NiFe$_2$TiO$_6$ (space group R3, No. 146) by PET-OMat-S (machine-learned potential) → shear modulus (Hill average) 81.95 GPa, Young's modulus (Hill average) 213.8 GPa, elastic constant C11 309.7 GPa, elastic constant C12 142.9 GPa, elastic constant C13 119.0 GPa, elastic constant C33 268.0 GPa
MoZn4Cd2 (space group I4/mmm) by MACE-MPA-0 (machine-learned potential) → shear modulus (Hill average) 52.98 GPa, Young's modulus (Hill average) 137.2 GPa, elastic constant C11 188.9 GPa, elastic constant C12 55.15 GPa, elastic constant C13 89.01 GPa, elastic constant C33 159.3 GPa